mBJ run on MgCd₃Te₄ [#38] finished: theoretical offset of the smallest direct gap above E_g from the modified Becke–Johnson (mBJ) potential = 0.00 eV
mBJ run on CuGeSiP3 [Cm] finished: theoretical offset of the smallest direct gap above E_g from the modified Becke–Johnson (mBJ) potential = 0.05 eV
mBJ run on Zn₂GeTe₄ [#82] finished: theoretical offset of the smallest direct gap above E_g from the modified Becke–Johnson (mBJ) potential = 0.22 eV